Crystal	Space group	Functional	Result
AuIr2Si4	R-3m, no. 166	r²SCAN	Ir 5d PDOS per atom integrated over occupied states 8.1; Ir 5d-band center vs. EF (occupied states) -3.97 eV; Au 5d PDOS per atom integrated over occupied states 9.5; Au 5d-band center vs. EF (occupied states) -5.23 eV; Si 3p PDOS per atom integrated over occupied states 2.7; Si 3p-band center vs. EF (occupied states) -4.51 eV
PS2Se3Y6	C2/m, no. 12	r²SCAN	volume-normalized absorption cross section of a small nanosphere in water (400–700 nm) 39 μm²/μm³; volume-normalized absorption cross section of a small nanosphere in water (700–1350 nm) 6.6 μm²/μm³